Computed values

alpha-quartz silicon dioxide, B-F pair (B_Si–F_O), charge -1, spin 1/2, about C1 symmetry, nucleus: O with 2 Si at 1.60 to 1.65 Å, 1.65 Å from the atom with the most spin, the higher in isotropic coupling's size of 2 such by r2SCAN on HSE06 geometries (remark: this charge is never the stable one) → nuclear quadrupole coupling constant of ¹⁷O -5.33 MHz, spin density integrated over the atom's Voronoi cell 0.037 electrons
monoclinic hafnia (space group No. 14), Ta-for-Hf substitution (Ta_Hf), charge 0, spin 1/2, about C1 symmetry, nucleus: O with 1 Ta at 2.15 Å and 3 Hf at 2.15 to 2.24 Å, 2.15 Å from the atom with the most spin by HSE06 hybrid DFT (remark: the sign means little, as η is near 1) → nuclear quadrupole coupling constant of ¹⁷O 1.15 MHz, η_EFG 0.93
beta-silicon nitride, H-O pair (Hᵢ–Oᵢ), charge 0, spin 1/2, about C1 symmetry, nucleus: O with 1 H at 0.97 Å, part of the defect and with the most spin by r2SCAN on HSE06 geometries (remark: this charge is never the stable one) → nuclear quadrupole coupling constant of ¹⁷O 10.3 MHz, spin density integrated over the atom's Voronoi cell 0.561 electrons
wurtzite ZnO (space group P63mc), Sn on Zn's site next to a vacancy of Zn, charge +1, spin 1/2, about C1 symmetry, nucleus: O with 3 Zn at 2.00 to 2.01 Å, with the most spin by r2SCAN on HSE06 geometries → nuclear quadrupole coupling constant of ¹⁷O -6.70 MHz, spin density integrated over the atom's Voronoi cell 0.560 electrons
corundum (aluminum oxide), oxygen divacancy (V_O–V_O), charge -1, spin 1/2, about Ci symmetry, nucleus: O with 4 Al at 1.86 to 1.96 Å, 3.84 Å from the atom with the most spin, mean of 2 alike by r2SCAN on HSE06 geometries → nuclear quadrupole coupling constant of ¹⁷O 2.30 MHz, spin density integrated over the atom's Voronoi cell 0.008 electrons
hafnium orthosilicate (space group No. 141), F-for-O substitution (F_O), charge 0, spin 1/2, about Cs symmetry, nucleus: O with 1 Si at 1.65 Å and 2 Hf at 2.15 to 2.18 Å, 2.65 Å from the atom with the most spin by HSE06 hybrid DFT (remark: this charge is never the stable one; the sign means little, as η is near 1) → nuclear quadrupole coupling constant of ¹⁷O -2.72 MHz, η_EFG 0.97
HfZrO4 (space group Pc), La on Hf's site, polar orthorhombic phase, Hf and Zr in alternate (001) planes, charge +2, spin 3/2, about C1 symmetry, nucleus: O with 1 O at 2.08 Å, 2 Hf at 2.19 to 2.26 Å and 2 Zr at 2.22 to 2.34 Å, 6.34 Å from the atom with the most spin by r2SCAN on HSE06 geometries (remark: a lower, rearranged state exists; the defect's images may have set the spin's place) → nuclear quadrupole coupling constant of ¹⁷O -5.89 MHz, spin density integrated over the atom's Voronoi cell 0.383 electrons
monoclinic gallium(III) oxide, Si-vacancy pair (Si_Ga–V_Ga), charge -1, spin 1/2, on the Ga site with 4 O at a mean 1.84 Å and the Ga site with 4 O at a mean 1.84 Å, about Cs symmetry, nucleus: O with 4 Ga at 1.87 to 2.12 Å, 2.56 Å from the atom with the most spin, mean of 2 alike by r2SCAN on HSE06 geometries (remark: this charge is never the stable one) → nuclear quadrupole coupling constant of ¹⁷O -2.25 MHz, spin density integrated over the atom's Voronoi cell 0.045 electrons
m-zirconium dioxide, N-for-O substitution (N_O), charge +2, spin 1/2, on the O site with 3 Zr at a mean 2.09 Å, about C1 symmetry, nucleus: O with 3 Zr at 2.07 to 2.18 Å, 2.63 Å from the atom with the most spin by r2SCAN on HSE06 geometries (remark: the sign means little, as η is near 1) → nuclear quadrupole coupling constant of ¹⁷O 0.47 MHz
rutile titania (space group No. 136), F-for-O substitution (F_O), charge 0, spin 1/2, about Cs symmetry, nucleus: O with 3 Ti at 1.88 to 1.98 Å, 1.98 Å from the atom with the most spin by PBEsol on HSE06 geometries (remark: the sign means little, as η is near 1) → nuclear quadrupole coupling constant of ¹⁷O 0.90 MHz
IGZO (space group No. 10), Al-N pair (Al_Zn–N_O), Ga and Zn ordered in rows, charge +1, spin 1/2, on the O site with 2 Ga and 2 Zn at a mean 2.03 Å, about Cs symmetry, nucleus: O with 2 Ga at 1.89 to 2.17 Å and 2 Zn at 1.96 to 1.99 Å, 2.81 Å from the atom with the most spin, mean of 2 alike by PBEsol on HSE06 geometries (remark: the sign means little, as η is near 1) → nuclear quadrupole coupling constant of ¹⁷O 2.55 MHz